Q: What does r2SCAN+rVV10 give for t-phase HfO₂ (P42/nmc) with 6.25% Al (cation-site basis) and 1.56% compensating O vacancies (O-site basis) (clamped to the polar phase's (111) plane at -2% biaxial strain, in its own lowest orientation, one quasi-random Hf30Al2O63 cell) (remark: the tetragonal cell is distorted, and is tetragonal only on average)?
A: The cell volume per cation is 32.69 Å^3 and the average in-plane stress (positive = tensile, negative = compressive) is -3.8 GPa.

Task: estimate the r2SCAN+rVV10 result for polar orthorhombic (Pca21) Hf0.5Zr0.5O2 with Si on 3.12% of the cation sites and uncompensated vacancies on 1.56% of the O sites (stress-free, one quasi-random Zr16Hf15SiO63 cell, uniform polarization reversal with oxygen crossing the cation planes, through Pbcm).
Answer: transition-state cell volume normalized per cation site 32.80 Å^3 and theoretical energy band gap (at the transition state) 3.10 eV

Task: estimate the r2SCAN+rVV10 result for wz-GaN:Zn,Zr with 8.33% Zn and 8.33% Zr as percentages of all cation sites ((0001) film at 0% biaxial strain, one quasi-random Ga40Zn4Zr4N48 cell).
Answer: cell volume per cation 23.37 Å^3, c/a ratio 1.611, average internal structural parameter u 0.3800 and average in-plane stress (positive = tensile, negative = compressive) 0.0 GPa

Q: What does r2SCAN+rVV10 give for polar orthorhombic (Pca2_1) Hf₀.₅Zr₀.₅O₂, Y on 3.12% of cation sites, Sc on 3.12% of cation sites, compensating O vacancies on 1.56% of O sites (stress-free, one quasi-random Hf15Zr15YScO63 cell, uniform polarization reversal with oxygen crossing the cation planes, through Pbcm)?
A: The transition-state cell volume normalized per cation site is 33.00 Å^3 and the theoretical energy band gap (at the transition state) is 3.83 eV.

Q: What does r2SCAN+rVV10 give for polar orthorhombic (Pca2_1) ZrO₂, La on 3.12% of cation sites, Y on 3.12% of cation sites, compensating O vacancies on 1.56% of O sites (stress-free, one quasi-random Zr30LaYO63 cell)?
A: The cell volume per cation is 34.33 Å^3 and the average anion off-centring along the polar direction, relative to the fluorite sites is 0.280 Å.

Task: estimate the r2SCAN+rVV10 result for (Al, Si)-codoped Hf₀.₅Zr₀.₅O₂ in the antipolar Pbca structure (12.5% and 6.25% cation substitution, respectively, with compensating vacancies at 3.12% of O sites) (stress-free, one quasi-random Hf13Zr13Al4Si2O62 cell).
Answer: cell volume per cation 32.26 Å^3

Task: estimate the r2SCAN+rVV10 result for antipolar orthorhombic (Pbca) Hf0.5Zr0.5O2 with uncompensated vacancies on 1.56% of the O sites (stress-free, one quasi-random Hf16Zr16O63 cell).
Answer: cell volume per cation 33.20 Å^3

Task: estimate the r2SCAN+rVV10 result for the polar Pca2₁ phase of HfO₂ with 18.8 cat.% Lu and compensating vacancies on 4.69% of O sites (stress-free, one quasi-random Hf26Lu6O61 cell) (remark: the polar phase is strongly distorted; a more distorted form of the stress-free polar phase is lower).
Answer: cell volume per cation 33.65 Å^3 and average anion off-centring along the polar direction, relative to the fluorite sites 0.172 Å

Q: What does r2SCAN+rVV10 give for the polar Pca2₁ phase of Hf₀.₅Zr₀.₅O₂ with 18.8 cat.% Bi and compensating vacancies on 4.69% of O sites (stress-free, one quasi-random Hf13Zr13Bi6O61 cell, uniform polarization reversal with the polar and spacer layers swapping roles) (remark: includes an atom's hop to another site)?
A: The transition-state cell volume normalized per cation site is 35.60 Å^3 and the theoretical energy band gap (at the transition state) is 2.93 eV.

Q: What does r2SCAN+rVV10 give for Hf₀.₅Zr₀.₅O₂ in the polar orthorhombic Pca2_1 structure doped with Ge at 3.12% of cation sites and containing uncompensated O vacancies at 3.12% of O sites (stress-free, one quasi-random Zr16Hf15GeO62 cell, uniform polarization reversal with the polar and spacer layers swapping roles) (remark: another path to the same state is lower)?
A: The transition-state cell volume normalized per cation site is 36.42 Å^3 and the theoretical energy band gap (at the transition state) is 1.83 eV.

Task: estimate the r2SCAN+rVV10 result for La-doped layered hexagonal AlN (16.7% of cation sites, layers held flat) (clamped to the wurtzite phase's (0001) plane at -1% biaxial strain, one quasi-random Al40La8N48 cell).
Answer: cell volume per cation 23.84 Å^3, c/a ratio 1.660 and average in-plane stress (positive = tensile, negative = compressive) -12.6 GPa

Task: estimate the r2SCAN+rVV10 result for wurtzite Al0.75Sc0.25N with Ti on 12.5% of the cation sites and compensating vacancies on 4.17% of the cation sites (stress-free, one quasi-random Al28Sc12Ti6N48 cell).
Answer: cell volume per cation 22.51 Å^3, c/a ratio 1.448 and average internal structural parameter u 0.4191

Q: What does r2SCAN+rVV10 give for wurtzite-type Al₀.₆₇Sc₀.₃₃N with indium substituted on 8.33% of the cation sites (stress-free, one quasi-random Al28Sc16In4N48 cell)?
A: The cell volume per cation is 23.81 Å^3, the c/a ratio is 1.540 and the average internal structural parameter u is 0.3932.

Q: What does r2SCAN+rVV10 give for polar orthorhombic (Pca21) ZrO2 with Ce on 12.5% of the cation sites, with the dopants filling adjacent cation planes in turn, normal to the polar phase's b axis (stress-free, Zr28Ce4O64 cell, uniform polarization reversal with the polar and spacer layers swapping roles)?
A: The transition-state cell volume normalized per cation site is 34.83 Å^3 and the theoretical energy band gap (at the transition state) is 2.52 eV.

Task: estimate the r2SCAN+rVV10 result for B-doped layered hexagonal AlN (20.8% of cation sites, layers held flat) (stress-free, one quasi-random Al38B10N48 cell).
Answer: cell volume per cation 18.67 Å^3 and c/a ratio 1.448

Q: What does r2SCAN+rVV10 give for wurtzite GaN with Y on 33.3% of the cation sites ((0001) film at 0% biaxial strain, one quasi-random Ga32Y16N48 cell)?
A: The cell volume per cation is 26.48 Å^3, the c/a ratio is 1.559, the average internal structural parameter u is 0.3899 and the average in-plane stress (positive = tensile, negative = compressive) is 0.0 GPa.

Task: estimate the r2SCAN+rVV10 result for ZrO₂:La (6.25 cat%) in the monoclinic P21/c phase with compensating V_O on 1.56% of sites (clamped to the polar phase's (111) plane at 0% biaxial strain, in its own lowest orientation, one quasi-random Zr30La2O63 cell) (remark: the monoclinic phase is strongly distorted).
Answer: cell volume per cation 33.71 Å^3 and average in-plane stress (positive = tensile, negative = compressive) -7.0 GPa

Task: estimate the r2SCAN+rVV10 result for the polar Pca2₁ phase of ZrO₂ with 6.25 cat.% Ca and compensating vacancies on 3.12% of O sites (stress-free, one quasi-random Zr30Ca2O62 cell, uniform polarization reversal with the polar and spacer layers swapping roles) (remark: the polar phase is strongly distorted; includes an atom's hop to another site).
Answer: transition-state cell volume normalized per cation site 34.14 Å^3 and theoretical energy band gap (at the transition state) 4.05 eV

Q: What does r2SCAN+rVV10 give for polar orthorhombic (Pca2_1) Hf₀.₅Zr₀.₅O₂, Gd on 6.25% of cation sites, Ce on 3.12% of cation sites, compensating O vacancies on 1.56% of O sites (stress-free, one quasi-random Zr15Hf14Gd2CeO63 cell, lowest unconstrained path found for polarization reversal in 32 formula units) (remark: 4f levels left out)?
A: The transition-state cell volume normalized per cation site is 34.22 Å^3 and the theoretical energy band gap (at the transition state) is 2.18 eV.

Task: estimate the r2SCAN+rVV10 result for wurtzite-type AlN with lanthanum substituted on 8.33% of the cation sites ((0001) film at -1% biaxial strain, one quasi-random Al44La4N48 cell).
Answer: cell volume per cation 21.91 Å^3, c/a ratio 1.622, average internal structural parameter u 0.3799 and average in-plane stress (positive = tensile, negative = compressive) -4.2 GPa

Task: estimate the r2SCAN+rVV10 result for tetragonal (P42/nmc) Hf0.5Zr0.5O2 with La on 6.25% of the cation sites and compensating vacancies on 1.56% of the O sites (clamped to the polar phase's (001) plane at -1% biaxial strain, in its own lowest orientation, one quasi-random Hf15Zr15La2O63 cell) (remark: the tetragonal cell is distorted, and is tetragonal only on average).
Answer: cell volume per cation 33.64 Å^3 and average in-plane stress (positive = tensile, negative = compressive) -3.9 GPa

Q: What does r2SCAN+rVV10 give for antipolar orthorhombic HfO₂ (Pbca) with 3.12% of the cations replaced by Ta and 1.56% of the anions by N (stress-free, one quasi-random Hf31TaO63N cell)?
A: The cell volume per cation is 32.82 Å^3.

Q: What does r2SCAN+rVV10 give for the polar Pca2₁ phase of HfO₂ with 3.12 cat.% Ba and compensating vacancies on 1.56% of O sites ((001) film at -2% biaxial strain, one quasi-random Hf31BaO63 cell, uniform polarization reversal through the tetragonal structure) (remark: the tetragonal structure is distorted)?
A: The transition-state cell volume normalized per cation site is 32.61 Å^3 and the theoretical energy band gap (at the transition state) is 4.79 eV.

Task: estimate the r2SCAN+rVV10 result for rock salt GaN with Mg on 25% of the cation sites and Nb on 12.5% of the cation sites (stress-free, one quasi-random Ga30Mg12Nb6N48 cell).
Answer: cell volume per cation 19.60 Å^3